Calculated properties

## InGaZnO4 (R3m) containing 1.4×10²¹ cm⁻³ of Zr_Zn defects (11.1% of Zn sites), layered Ga/Zn ordering, periodically repeated neutral impurities, r2SCAN lattice of the pure host crystal, spin-orbit coupling not included
r2SCAN results
remark: the same calculation in HSE06 missed its lab check
theoretical change in the band gap (undoped host with as many electrons in jellium): -0.001 eV
rise of the absorption edge (undoped host with as many electrons in jellium): 1.893 eV
optical effective mass (undoped host with as many electrons in jellium): 0.633 m_e
unscreened plasma energy (undoped host with as many electrons in jellium): 2.44 eV

## crystalline germanium (Fd-3m) doped to 1.4×10²¹ cm⁻³ with substitutional arsenic (3.12 atomic percent), periodic arrangement of neutral dopant atoms, undoped bulk r2SCAN cell dimensions, without spin-orbit coupling, E_CBM evaluated at L
HSE06 on r²SCAN geometries results
remark: this method missed its lab check; the band edge that is followed isn't the host's outermost in this method
theoretical change in the band gap (undoped host with as many electrons in jellium): -0.025 eV

## B-doped ZnO (P63mc, 2.78% of Zn sites substituted, 1.2×10²¹ cm⁻³), periodic dopants in charge state q = 0, undoped lattice parameters from r2SCAN, w/o SOC
HSE06 on r²SCAN geometries results
remark: this method missed its lab check
theoretical change in the band gap (undoped host with as many electrons in jellium): -0.136 eV
rise of the absorption edge (undoped host with as many electrons in jellium): 1.223 eV
optical effective mass (undoped host with as many electrons in jellium): 0.437 m_e
unscreened plasma energy (undoped host with as many electrons in jellium): 1.93 eV

## Cd-doped InP (F-43m, 6.1×10²⁰ cm⁻³, 3.12% of In sites substituted), neutral dopant repeated periodically, cell clamped at the dopant-free r2SCAN+rVV10 lattice, SO coupling ignored
HSE06 on r²SCAN geometries results
remark: this method missed its lab check
theoretical change in the band gap (undoped host with as many holes in jellium): -0.007 eV
rise of the absorption edge (undoped host with as many holes in jellium): 0.332 eV
optical effective mass (undoped host with as many holes in jellium): 0.495 m_e
unscreened plasma energy (undoped host with as many holes in jellium): 1.31 eV

## 2H-MoSe2:Nb (P63/mmc, [Nb] = 6.7×10²⁰ cm⁻³, 4.17% of Mo sites), neutral dopants periodically arranged in the layered bulk, cell fixed to the undoped r2SCAN+rVV10 one, spin-orbit interaction omitted
LAK on r²SCAN+rVV10 geometries results
remark: the same calculation in HSE06 missed its lab check
theoretical change in the band gap (undoped host with as many holes in jellium): 0.002 eV

## Te-doped Si3Ge (P-4m2, 6.25% of Ge sites substituted, 7.5×10²⁰ cm⁻³), neutral dopants arranged periodically in an ordered alloy, fixed undoped r2SCAN cell, without spin-orbit interaction
TASK on r²SCAN geometries results
remark: the same calculation in HSE06 missed its lab check
theoretical change in the band gap (undoped host with as many electrons in jellium): -0.044 eV

## β-Ga2O3 (C2/m) with Ta on 2.5% of the Ga sites (9.5×10²⁰ cm⁻³), periodic array of neutral dopants, site beside 6 O, at the undoped r2SCAN lattice, no spin-orbit coupling
r2SCAN results
remark: the same calculation in HSE06 missed its lab check
theoretical change in the band gap (undoped host with as many electrons in jellium): -0.012 eV
rise of the absorption edge (undoped host with as many electrons in jellium): 1.039 eV
optical effective mass (undoped host with as many electrons in jellium): 0.425 m_e
unscreened plasma energy (undoped host with as many electrons in jellium): 1.76 eV

## InP (F-43m) with Ge on 3.7% of the P sites (7.3×10²⁰ cm⁻³), periodic array of neutral dopants, at the undoped r2SCAN+rVV10 lattice, no spin-orbit coupling
TASK on r²SCAN geometries results
remark: the same calculation in HSE06 missed its lab check
theoretical change in the band gap (undoped host with as many holes in jellium): 0.017 eV
rise of the absorption edge (undoped host with as many holes in jellium): 0.385 eV
optical effective mass (undoped host with as many holes in jellium): 0.503 m_e
unscreened plasma energy (undoped host with as many holes in jellium): 1.41 eV

## Ge (Fd-3m) with As on 1.56% of the Ge sites (6.8×10²⁰ cm⁻³), periodic array of neutral dopants, at the undoped r2SCAN lattice, no spin-orbit coupling, conduction band edge taken at L
LAK on r²SCAN geometries results
remark: the same calculation in HSE06 missed its lab check
theoretical change in the band gap (undoped host with as many electrons in jellium): -0.007 eV

## ZnO (P63mc) with Zr on 2.78% of the Zn sites (1.2×10²¹ cm⁻³), periodic array of neutral dopants, at the undoped r2SCAN lattice, no spin-orbit coupling
LAK on r²SCAN geometries results
remark: the same calculation in HSE06 missed its lab check
theoretical change in the band gap (undoped host with as many electrons in jellium): -0.022 eV
rise of the absorption edge (undoped host with as many electrons in jellium): 1.842 eV
optical effective mass (undoped host with as many electrons in jellium): 0.561 m_e
unscreened plasma energy (undoped host with as many electrons in jellium): 2.41 eV

## InGaZnO4 (R3m) containing 3.1×10²¹ cm⁻³ of Hf_In defects (25% of In sites), layered Ga/Zn ordering, periodically repeated neutral impurities, r2SCAN lattice of the pure host crystal, spin-orbit coupling not included
LAK on r²SCAN geometries results
remark: the same calculation in HSE06 missed its lab check
theoretical change in the band gap (undoped host with as many electrons in jellium): 0.034 eV
rise of the absorption edge (undoped host with as many electrons in jellium): 2.003 eV
optical effective mass (undoped host with as many electrons in jellium): 0.644 m_e
unscreened plasma energy (undoped host with as many electrons in jellium): 2.56 eV

## InAs (F-43m) with Te on 3.7% of the As sites (6.6×10²⁰ cm⁻³), periodic array of neutral dopants, at the undoped r2SCAN+rVV10 lattice, no spin-orbit coupling
HSE06 on r²SCAN geometries results
remark: this method missed its lab check
theoretical change in the band gap (undoped host with as many electrons in jellium): -0.038 eV

## SiGe:B (F-43m, [B] = 1.5×10²¹ cm⁻³, 6.25% of the Ge sublattice), neutral dopants arranged periodically in an ordered alloy, fixed undoped r2SCAN cell, without spin-orbit interaction
HSE06 on r²SCAN geometries results
remark: this method missed its lab check
theoretical change in the band gap (undoped host with as many holes in jellium): 0.002 eV
optical effective mass (undoped host with as many holes in jellium): 0.348 m_e
unscreened plasma energy (undoped host with as many holes in jellium): 2.41 eV

## Zn-doped GaN (P63mc, 6.25% of Ga sites substituted, 2.7×10²¹ cm⁻³), periodic dopants in charge state q = 0, undoped lattice parameters from r2SCAN, w/o SOC
r2SCAN results
remark: the same calculation in HSE06 missed its lab check
theoretical change in the band gap (undoped host with as many holes in jellium): 0.066 eV
rise of the absorption edge (undoped host with as many holes in jellium): 0.554 eV
optical effective mass (undoped host with as many holes in jellium): 1.45 m_e
unscreened plasma energy (undoped host with as many holes in jellium): 1.61 eV

## 2H-WSe2:As (P63/mmc, [As] = 3.2×10²⁰ cm⁻³, 1% of Se sites), neutral dopants periodically arranged in the layered bulk, cell fixed to the undoped r2SCAN+rVV10 one, spin-orbit interaction omitted
r²SCAN on r²SCAN+rVV10 geometries results
remark: the same calculation in HSE06 missed its lab check
theoretical change in the band gap (undoped host with as many holes in jellium): 0.005 eV

## Mg-doped InAs (F-43m, 5.6×10²⁰ cm⁻³, 3.12% of In sites substituted), neutral dopant repeated periodically, cell clamped at the dopant-free r2SCAN+rVV10 lattice, SO coupling ignored
TASK on r²SCAN geometries results
remark: the same calculation in HSE06 missed its lab check
theoretical change in the band gap (undoped host with as many holes in jellium): 0.012 eV
rise of the absorption edge (undoped host with as many holes in jellium): 0.376 eV
optical effective mass (undoped host with as many holes in jellium): 0.462 m_e
unscreened plasma energy (undoped host with as many holes in jellium): 1.29 eV

## SiGe (F-43m) with Tl on 3.12% of the Si sites (7.3×10²⁰ cm⁻³), ordered alloy, periodic array of neutral dopants, at the undoped r2SCAN lattice, no spin-orbit coupling
LAK on r²SCAN geometries results
remark: the same calculation in HSE06 missed its lab check
theoretical change in the band gap (undoped host with as many holes in jellium): 0.015 eV
optical effective mass (undoped host with as many holes in jellium): 0.335 m_e
unscreened plasma energy (undoped host with as many holes in jellium): 1.74 eV

## β-Ga2O3 (C2/m) with I on 2.78% of the O sites (1.6×10²¹ cm⁻³), periodic array of neutral dopants, site beside 3 Ga (1 of them tetrahedral), at the undoped r2SCAN lattice, no spin-orbit coupling
TASK on r²SCAN geometries results
remark: the same calculation in HSE06 missed its lab check; forms that distort the whole host were lower
theoretical change in the band gap (undoped host with as many electrons in jellium): -0.056 eV
rise of the absorption edge (undoped host with as many electrons in jellium): 1.247 eV
optical effective mass (undoped host with as many electrons in jellium): 0.490 m_e
unscreened plasma energy (undoped host with as many electrons in jellium): 2.11 eV

## 3C-SiC (space group F-43m) doped with 1.5×10²¹ cm⁻³ Al occupying 3.12% of the Si sites, periodic dopants in charge state q = 0, undoped lattice parameters from r2SCAN, w/o SOC
r2SCAN results
remark: the same calculation in HSE06 missed its lab check
theoretical change in the band gap (undoped host with as many holes in jellium): 0.039 eV
optical effective mass (undoped host with as many holes in jellium): 0.714 m_e
unscreened plasma energy (undoped host with as many holes in jellium): 1.71 eV

## Al-doped ZnO (P63mc, 6.25% of Zn sites substituted, 2.6×10²¹ cm⁻³), periodic dopants in charge state q = 0, undoped lattice parameters from r2SCAN, w/o SOC
TASK on r²SCAN geometries results
remark: the same calculation in HSE06 missed its lab check
theoretical change in the band gap (undoped host with as many electrons in jellium): -0.145 eV
rise of the absorption edge (undoped host with as many electrons in jellium): 1.833 eV
optical effective mass (undoped host with as many electrons in jellium): 0.556 m_e
unscreened plasma energy (undoped host with as many electrons in jellium): 2.56 eV

## 2H-WSe2 (space group P63/mmc) doped with 2.0×10²¹ cm⁻³ niobium occupying 12.5% of the tungsten sites, neutral dopants periodically arranged in the layered bulk, cell fixed to the undoped r2SCAN+rVV10 one, spin-orbit interaction omitted
r²SCAN on r²SCAN+rVV10 geometries results
remark: the same calculation in HSE06 missed its lab check
theoretical change in the band gap (undoped host with as many holes in jellium): 0.015 eV

## Ge-doped InP (F-43m, 6.1×10²⁰ cm⁻³, 3.12% of P sites substituted), neutral dopant repeated periodically, cell clamped at the dopant-free r2SCAN+rVV10 lattice, SO coupling ignored
r2SCAN results
remark: the same calculation in HSE06 missed its lab check
theoretical change in the band gap (undoped host with as many holes in jellium): 0.012 eV
rise of the absorption edge (undoped host with as many holes in jellium): 0.336 eV
optical effective mass (undoped host with as many holes in jellium): 0.515 m_e
unscreened plasma energy (undoped host with as many holes in jellium): 1.28 eV

## 2H-MoS2 (P63/mmc) with P on 6.25% of the S sites (2.3×10²¹ cm⁻³), bulk layered crystal, periodic array of neutral dopants, at the undoped r2SCAN+rVV10 lattice, no spin-orbit coupling
r²SCAN on r²SCAN+rVV10 geometries results
remark: the same calculation in HSE06 missed its lab check
theoretical change in the band gap (undoped host with as many holes in jellium): 0.022 eV
optical effective mass (undoped host with as many holes in jellium): 0.977 m_e
unscreened plasma energy (undoped host with as many holes in jellium): 1.80 eV

## InGaZnO4:Zr (R3m) at a doping concentration of 7.7×10²⁰ cm⁻³ (6.25% of Zn replaced), layered Ga/Zn ordering, periodically repeated neutral impurities, r2SCAN lattice of the pure host crystal, spin-orbit coupling not included
LAK on r²SCAN geometries results
remark: the same calculation in HSE06 missed its lab check
theoretical change in the band gap (undoped host with as many electrons in jellium): 0.020 eV
rise of the absorption edge (undoped host with as many electrons in jellium): 1.433 eV
optical effective mass (undoped host with as many electrons in jellium): 0.496 m_e
unscreened plasma energy (undoped host with as many electrons in jellium): 2.06 eV